Calculations on C2/c Lu2SiO5(20-1) on I-42d CuGaS2(110) with r²SCAN+rVV10 with HSE06 band edges yield a valence offset (film less substrate) of -2.81 eV and a conduction offset (film less substrate) of 1.52 eV. With r²SCAN+rVV10 with HSE06 band edges, we obtain for the NaCl (100) (Fm-3m)/BeTe (100) (F-43m) heterointerface a valence offset (film less substrate) of -4.66 eV and a conduction offset (film less substrate) of -0.361 eV. With r²SCAN+rVV10 with HSE06 band edges, we obtain for the GaAs (110) (F-43m)/SiO2 (100) (P41212) heterointerface a valence offset (film less substrate) of 3.43 eV and a conduction offset (film less substrate) of -2.81 eV. Calculations on the KCl (100) (Fm-3m)/CdS (11-20) (P63mc) heterointerface with r²SCAN+rVV10 with HSE06 band edges yield a valence offset (film less substrate) of -1.35 eV and a conduction offset (film less substrate) of 3.06 eV. With r²SCAN+rVV10 with HSE06 band edges, we obtain for the CaF2 (110) (Fm-3m)/GaAs (110) (F-43m) heterointerface a valence offset (film less substrate) of -5.63 eV and a conduction offset (film less substrate) of 2.55 eV. With r²SCAN+rVV10 with HSE06 band edges, we obtain for the CaS (100) (Fm-3m)/Ba2OTe (001) (P4/nmm) heterointerface a valence offset (film less substrate) of -0.791 eV and a conduction offset (film less substrate) of 0.189 eV. With r²SCAN+rVV10 with HSE06 band edges, we obtain for Fd-3m ZnGa2O4(100) on R-3m CuGaO2(01-12) a valence offset (film less substrate) of -3.47 eV and a conduction offset (film less substrate) of -1.49 eV. Calculations on P42/mnm MgF2(100) on R-3c AlF3(01-12) with r²SCAN+rVV10 with HSE06 band edges yield a valence offset (film less substrate) of -0.256 eV and a conduction offset (film less substrate) of -1.37 eV. Calculations on the MgCl2 (0001) (P-3m1)/V2O5 (001) (P21/m) heterointerface with r²SCAN+rVV10 with HSE06 band edges yield a valence offset (film less substrate) of 0.882 eV and a conduction offset (film less substrate) of 5.05 eV. Calculations on the CdF2 (111) (Fm-3m)/SrMg2As2 (0001) (P-3m1) heterointerface with r²SCAN+rVV10 with HSE06 band edges yield a valence offset (film less substrate) of -4.54 eV and a conduction offset (film less substrate) of -1.18 eV. With r²SCAN+rVV10 with HSE06 band edges, we obtain for the NaBr (100) (Fm-3m)/InBr (010) (Cmcm) heterointerface a valence offset (film less substrate) of -2.60 eV and a conduction offset (film less substrate) of 1.43 eV. Calculations on the AlSb (100) (F-43m)/CuInTe2 (001) (I-42d) heterointerface, fit 3 with r²SCAN+rVV10 with HSE06 band edges yield a valence offset (film less substrate) of -0.398 eV and a conduction offset (film less substrate) of 0.325 eV. With r²SCAN+rVV10 with HSE06 band edges, we obtain for the GaAs (100) (F-43m)/CaGeN2 (001) (I-42d) heterointerface a valence offset (film less substrate) of 1.61 eV and a conduction offset (film less substrate) of -1.09 eV. With r²SCAN+rVV10 with HSE06 band edges, we obtain for P-3m1 MgO2H2(0001) on P63mc CdS(0001)A a valence offset (film less substrate) of -0.785 eV and a conduction offset (film less substrate) of 3.57 eV. Calculations on F-43m InP(100) on F-43m CuI(100), fit 2 with r²SCAN+rVV10 with HSE06 band edges yield a valence offset (film less substrate) of -0.680 eV and a conduction offset (film less substrate) of -1.85 eV. Calculations on the SrCl2 (110) (Fm-3m)/BaS3 (001) (P-421m) heterointerface with r²SCAN+rVV10 with HSE06 band edges yield a valence offset (film less substrate) of -0.995 eV and a conduction offset (film less substrate) of 3.20 eV.